[DFT (r2SCAN)] Sc2P3N7 (P-421m): ρ_calc = 3.74 g/cc, E_hull (compound itself excluded from the hull) = -212 meV/atom, cohesive energy Ec = 5.53 eV atom⁻¹
[DFT (r2SCAN)] Bi2CuO10SbTe2 (P-1): ρ_calc = 7.20 g/cc, E_hull (compound itself excluded from the hull) = 83 meV/atom, cohesive energy Ec = 3.90 eV atom⁻¹
[r²SCAN+rVV10] BiPd3Te3 (P3m1): ρ_calc = 9.35 g/cc, E_hull (compound itself excluded from the hull) = 32 meV/atom, cohesive energy Ec = 3.65 eV atom⁻¹, DOS(EF) = 0.40 per eV per atom
[DFT (r2SCAN)] CsPd2Cu4P2 (P4/mmm): ρ_calc = 6.48 g/cc, cohesive energy Ec = 3.75 eV atom⁻¹, DOS(EF) = 0.284 per eV per atom
[DFT (r2SCAN)] Sc10Zr5Ru10Ag9Si (I4): ρ_calc = 7.92 g/cc, E_hull (compound itself excluded from the hull) = 50 meV/atom, cohesive energy Ec = 5.16 eV atom⁻¹, DOS(EF) = 0.30 per eV per atom
[hybrid DFT (HSE06)] Al7Mn4Te16Y (P-4): ρ_calc = 4.57 g/cc, E_hull (compound itself excluded from the hull) = 60 meV/atom
[r²SCAN+U] O4Sr2V (I4/mmm): ρ_calc = 5.21 g/cc, E_hull (compound itself excluded from the hull) = -12 meV/atom
[DFT (r2SCAN)] Zr3Pb2C2 (R-3m): ρ_calc = 8.86 g/cc, cohesive energy Ec = 6.10 eV atom⁻¹, DOS(EF) = 0.301 per eV per atom
[r²SCAN+D4] ClFNb2O11Ta3 (Cmcm): ρ_calc = 5.95 g/cc, DOS(EF) = 0.08 per eV per atom
[r²SCAN+rVV10] BiSc4IrSb4I30 (P1): ρ_calc = 5.08 g/cc, E_hull (compound itself excluded from the hull) = 10 meV/atom, cohesive energy Ec = 2.80 eV atom⁻¹
[r²SCAN+rVV10] Ba5Hf2O8Rb2 (I4mm): ρ_calc = 5.19 g/cc, cohesive energy Ec = 5.69 eV atom⁻¹
[DFT (r2SCAN)] As2K2Pd5Y (I4/mmm): ρ_calc = 6.61 g/cc, E_hull (compound itself excluded from the hull) = -1 meV/atom, cohesive energy Ec = 3.90 eV atom⁻¹, DOS(EF) = 0.53 per eV per atom
[r²SCAN+U] Cu3Ti2Ta2O12 (Pn-3): ρ_calc = 6.77 g/cc, E_hull (compound itself excluded from the hull) = 6 meV/atom
[DFT-PBEsol] Pt8SbSi7Ti8 (F-43m): ρ_calc = 9.22 g/cc, E_hull (compound itself excluded from the hull) = 108 meV/atom, DOS(EF) = 0.33 per eV per atom
[r²SCAN+D4] Ga2S2Sb (P-3): ρ_calc = 4.19 g/cc, E_hull (compound itself excluded from the hull) = 27 meV/atom
[DFT (r2SCAN)] As4BeGe2Zn (P-42c): ρ_calc = 5.09 g/cc, E_hull (compound itself excluded from the hull) = 23 meV/atom, cohesive energy Ec = 3.27 eV atom⁻¹
[DFT (r2SCAN)] Fe4NiTe4 (I4/m): ρ_calc = 7.34 g/cc, E_hull (compound itself excluded from the hull) = 44 meV/atom, cohesive energy Ec = 3.70 eV atom⁻¹, DOS(EF) = 0.43 per eV per atom
[DFT (r2SCAN)] Al3IrZr2 (P6_3/mmc): ρ_calc = 7.40 g/cc, E_hull (compound itself excluded from the hull) = 11 meV/atom, cohesive energy Ec = 5.72 eV atom⁻¹, DOS(EF) = 0.53 per eV per atom
[DFT (r2SCAN)] Rb3YIrO6 (R-3c): ρ_calc = 5.36 g/cc, E_hull (compound itself excluded from the hull) = 17 meV/atom, cohesive energy Ec = 4.67 eV atom⁻¹
[DFT (r2SCAN)] Al2InO6Y (Pmc2_1): ρ_calc = 5.88 g/cc, E_hull (compound itself excluded from the hull) = 47 meV/atom, cohesive energy Ec = 6.15 eV atom⁻¹
[r²SCAN+rVV10] STi (R3m): ρ_calc = 4.06 g/cc, E_hull (compound itself excluded from the hull) = 274 meV/atom, cohesive energy Ec = 5.42 eV atom⁻¹, DOS(EF) = 0.40 per eV per atom [experiment: STi (rhombohedral, high temperature form): density = 4.5 g/cm³]
[DFT (r2SCAN)] CoGa2S4 (I-4): ρ_calc = 3.75 g/cc, E_hull (compound itself excluded from the hull) = -17 meV/atom, cohesive energy Ec = 3.92 eV atom⁻¹
[DFT (r2SCAN)] GaPt (P6_3/mmc): ρ_calc = 13.56 g/cc, E_hull (compound itself excluded from the hull) = 119 meV/atom, cohesive energy Ec = 4.85 eV atom⁻¹, DOS(EF) = 0.23 per eV per atom
[DFT (r2SCAN)] CsLuF4 (Pmma): ρ_calc = 5.79 g/cc, cohesive energy Ec = 5.35 eV atom⁻¹